Calculated properties

monoclinic BaTiS₃ (barium titanium sulfide) [Cc, No. 9] by r2SCAN => elastic constant (C46) 2.4 GPa
monoclinic La₄PNS₂ [P2/m, No. 10] by r2SCAN => elastic constant (C46) 18.2 GPa
orthorhombic ordered Hf₁.₅Zr₀.₅Ni [Fmm2, No. 42] by r2SCAN => elastic constant (C11) 182 GPa, elastic constant (C12) 108 GPa, elastic constant (C13) 81.7 GPa, elastic constant (C22) 178 GPa, elastic constant (C23) 146 GPa, elastic constant (C33) 201 GPa
orthorhombic intermetallic BaPdSn₂ [Cmcm, No. 63] by r2SCAN => elastic constant (C44) 35.4 GPa, elastic constant (C55) 25.5 GPa, elastic constant (C66) 30.2 GPa